DFT results

Al3 Fe1 Pd12 (P4/mmm, no. 123) by r²SCAN → Fermi-level DOS projected onto Fe 3d orbitals (per eV per Fe atom) 0.47, Fermi-level DOS projected onto Pd 4d orbitals (per eV per Pd atom) 0.72, Fermi-level DOS projected onto Al 3p orbitals (per eV per Al atom) 0.13
Co5 Nb3 (Cmmm, no. 65) by r²SCAN → Fermi-level DOS projected onto Nb 4d orbitals (per eV per Nb atom) 0.58, Fermi-level DOS projected onto Co 3d orbitals (per eV per Co atom) 0.35
In1 Sc3 Zn1 (Cmcm, no. 63) by r²SCAN → Fermi-level DOS projected onto Sc 3d orbitals (per eV per Sc atom) 0.71, Fermi-level DOS projected onto Zn 3d orbitals (per eV per Zn atom) 0.008, Fermi-level DOS projected onto In 5s orbitals (per eV per In atom) 0.006, Fermi-level DOS projected onto In 5p orbitals (per eV per In atom) 0.088
Co3 Ni3 O16 Te2 (Cm, no. 8) by r²SCAN+U → Fermi-level DOS projected onto Ni 3d orbitals (per eV per Ni atom) 0.32, Fermi-level DOS projected onto Co 3d orbitals (per eV per Co atom) 0.28, Fermi-level DOS projected onto Te 5s orbitals (per eV per Te atom) 0.003, Fermi-level DOS projected onto Te 5p orbitals (per eV per Te atom) 0.020, Fermi-level DOS projected onto O 2p orbitals (per eV per O atom) 0.21
Ag1 Ba1 La2 (P4mm, no. 99) by r²SCAN → Fermi-level DOS projected onto Ba 5d orbitals (per eV per Ba atom) 0.87, Fermi-level DOS projected onto La 5d orbitals (per eV per La atom) 0.89, Fermi-level DOS projected onto La 4f orbitals (per eV per La atom) 0.082, Fermi-level DOS projected onto Ag 4d orbitals (per eV per Ag atom) 0.043
ScPd5 (Cmmm) by r²SCAN → Fermi-level DOS projected onto Sc 3d orbitals (per eV per Sc atom) 0.19, Fermi-level DOS projected onto Pd 4d orbitals (per eV per Pd atom) 0.64
Mg1 S8 Ti4 (R-3m, no. 166) by r²SCAN → Fermi-level DOS projected onto Ti 3d orbitals (per eV per Ti atom) 1.08, Fermi-level DOS projected onto S 3p orbitals (per eV per S atom) 0.095
Cu2 O24 P6 V3 W1 (P1, no. 1) by r²SCAN+U → Fermi-level DOS projected onto Cu 3d orbitals (per eV per Cu atom) 2.12, Fermi-level DOS projected onto V 3d orbitals (per eV per V atom) 1.03, Fermi-level DOS projected onto W 5d orbitals (per eV per W atom) 0.43, Fermi-level DOS projected onto P 3p orbitals (per eV per P atom) 0.014, Fermi-level DOS projected onto O 2p orbitals (per eV per O atom) 0.096
C3 Sc2 Sn3 Ta4 (C2/c, no. 15) by r²SCAN → Fermi-level DOS projected onto Sc 3d orbitals (per eV per Sc atom) 0.45, Fermi-level DOS projected onto Ta 5d orbitals (per eV per Ta atom) 0.70, Fermi-level DOS projected onto Sn 5s orbitals (per eV per Sn atom) 0.040, Fermi-level DOS projected onto Sn 5p orbitals (per eV per Sn atom) 0.22, Fermi-level DOS projected onto C 2p orbitals (per eV per C atom) 0.079
As1 Ca1 Rh6 Si3 (P-6m2, no. 187) by r²SCAN → Fermi-level DOS projected onto Ca 3d orbitals (per eV per Ca atom) 0.20, Fermi-level DOS projected onto Rh 4d orbitals (per eV per Rh atom) 0.39, Fermi-level DOS projected onto Si 3p orbitals (per eV per Si atom) 0.17, Fermi-level DOS projected onto As 4s orbitals (per eV per As atom) 0.088, Fermi-level DOS projected onto As 4p orbitals (per eV per As atom) 0.15
O1 Sn2 Sr2 Y2 (I4/mmm, no. 139) by r²SCAN → Fermi-level DOS projected onto Sr 4d orbitals (per eV per Sr atom) 0.015, Fermi-level DOS projected onto Y 4d orbitals (per eV per Y atom) 0.090, Fermi-level DOS projected onto Sn 5s orbitals (per eV per Sn atom) 0.003, Fermi-level DOS projected onto Sn 5p orbitals (per eV per Sn atom) 0.092, Fermi-level DOS projected onto O 2p orbitals (per eV per O atom) 0.008
C3 Hf2 S3 Ti4 (C2/c, no. 15) by r²SCAN → Fermi-level DOS projected onto Hf 5d orbitals (per eV per Hf atom) 0.24, Fermi-level DOS projected onto Ti 3d orbitals (per eV per Ti atom) 0.49, Fermi-level DOS projected onto C 2p orbitals (per eV per C atom) 0.025, Fermi-level DOS projected onto S 3p orbitals (per eV per S atom) 0.026
Pd1 Pt6 Zn1 (P4/mmm, no. 123) by r²SCAN → Fermi-level DOS projected onto Pd 4d orbitals (per eV per Pd atom) 0.87, Fermi-level DOS projected onto Pt 5d orbitals (per eV per Pt atom) 1.03, Fermi-level DOS projected onto Zn 3d orbitals (per eV per Zn atom) 0.012
Pd3Ag5Au2 (P-1) by r²SCAN → Fermi-level DOS projected onto Pd 4d orbitals (per eV per Pd atom) 0.32, Fermi-level DOS projected onto Ag 4d orbitals (per eV per Ag atom) 0.043, Fermi-level DOS projected onto Au 5d orbitals (per eV per Au atom) 0.080
Al2 Cu1 Ir2 Mg1 Ti2 (P-4m2, no. 115) by r²SCAN → Fermi-level DOS projected onto Ti 3d orbitals (per eV per Ti atom) 1.01, Fermi-level DOS projected onto Ir 5d orbitals (per eV per Ir atom) 0.32, Fermi-level DOS projected onto Cu 3d orbitals (per eV per Cu atom) 0.36, Fermi-level DOS projected onto Al 3p orbitals (per eV per Al atom) 0.36
Sb4 Te1 Y5 (I4/m, no. 87) by r²SCAN+rVV10 → Fermi-level DOS projected onto Y 4d orbitals (per eV per Y atom) 0.34, Fermi-level DOS projected onto Sb 5s orbitals (per eV per Sb atom) 0.002, Fermi-level DOS projected onto Sb 5p orbitals (per eV per Sb atom) 0.066, Fermi-level DOS projected onto Te 5s orbitals (per eV per Te atom) 0.002, Fermi-level DOS projected onto Te 5p orbitals (per eV per Te atom) 0.043
Mo6 Ta1 W1 (P4/mmm, no. 123) by r²SCAN → Fermi-level DOS projected onto Ta 5d orbitals (per eV per Ta atom) 0.26, Fermi-level DOS projected onto W 5d orbitals (per eV per W atom) 0.26, Fermi-level DOS projected onto Mo 4d orbitals (per eV per Mo atom) 0.37
Sr2Au2Ge3 (Cmcm) by r²SCAN → Fermi-level DOS projected onto Sr 4d orbitals (per eV per Sr atom) 0.25, Fermi-level DOS projected onto Au 5d orbitals (per eV per Au atom) 0.11, Fermi-level DOS projected onto Ge 4s orbitals (per eV per Ge atom) 0.033, Fermi-level DOS projected onto Ge 4p orbitals (per eV per Ge atom) 0.34
In1 Mg5 Sn3 (P6₃/mcm, no. 193) by r²SCAN → Fermi-level DOS projected onto In 5s orbitals (per eV per In atom) 0.13, Fermi-level DOS projected onto In 5p orbitals (per eV per In atom) 0.32, Fermi-level DOS projected onto Sn 5s orbitals (per eV per Sn atom) 0.039, Fermi-level DOS projected onto Sn 5p orbitals (per eV per Sn atom) 0.59
Ge1 P1 (R-3m, no. 166) by r²SCAN+rVV10 → Fermi-level DOS projected onto Ge 4s orbitals (per eV per Ge atom) 0.015, Fermi-level DOS projected onto Ge 4p orbitals (per eV per Ge atom) 0.007, Fermi-level DOS projected onto P 3p orbitals (per eV per P atom) 0.036
ordered Hg₀.₅Zn₀.₅F₃ (P-1, no. 2) by r²SCAN → Fermi-level DOS projected onto Hg 5d orbitals (per eV per Hg atom) 0.33, Fermi-level DOS projected onto Zn 3d orbitals (per eV per Zn atom) 0.11, Fermi-level DOS projected onto F 2p orbitals (per eV per F atom) 0.15
Au1 Ge4 Rh3 (Pm, no. 6) by r²SCAN → Fermi-level DOS projected onto Rh 4d orbitals (per eV per Rh atom) 0.24, Fermi-level DOS projected onto Au 5d orbitals (per eV per Au atom) 0.058, Fermi-level DOS projected onto Ge 4s orbitals (per eV per Ge atom) 0.027, Fermi-level DOS projected onto Ge 4p orbitals (per eV per Ge atom) 0.15
Ca3 Cu4 Zn2 (C2/m, no. 12) by r²SCAN → Fermi-level DOS projected onto Ca 3d orbitals (per eV per Ca atom) 0.45, Fermi-level DOS projected onto Cu 3d orbitals (per eV per Cu atom) 0.064, Fermi-level DOS projected onto Zn 3d orbitals (per eV per Zn atom) 0.006
Ga3 Ir4 La2 Mg1 (P-4m2, no. 115) by r²SCAN → Fermi-level DOS projected onto La 5d orbitals (per eV per La atom) 0.47, Fermi-level DOS projected onto La 4f orbitals (per eV per La atom) 0.057, Fermi-level DOS projected onto Ir 5d orbitals (per eV per Ir atom) 0.33, Fermi-level DOS projected onto Ga 4s orbitals (per eV per Ga atom) 0.060, Fermi-level DOS projected onto Ga 4p orbitals (per eV per Ga atom) 0.34